First-principles data

- Cu₃TeS₃Cl in #160: r2SCAN cv at 298 K 0.413 kJ/(kg K)
- IrSb₃S₆ in #11: r2SCAN+rVV10 (remark: without LO-TO splitting) top zone-centre optical mode 363 cm⁻¹